Within r²SCAN ΔSCF on r²SCAN+rVV10 geometries, a surface Zn atom (bonded to 3 O, and to Cl of the adsorbate; level with the adsorbate-free surface's top heavy atom; Zn-O 1.89 to 2.00 Å, Zn-adsorbate Cl 2.46 Å) beside reacted HCl (split into Cl (on Zn) and H (on O)) on bare wurtzite ZnO(10-10) (coverage 0.75 per nm²) (remark: its lab check passed, but had no case like this; other products may be lower) is found to have a core-level Zn 2p3/2 binding-energy shift (relative to the substrate's own line) of 0.35 eV, an initial-state part of the Zn 2p3/2 shift (relative to the substrate's own line) of 0.19 eV and a final-state (screening) part of the Zn 2p3/2 shift (relative to the substrate's own line) of 0.16 eV.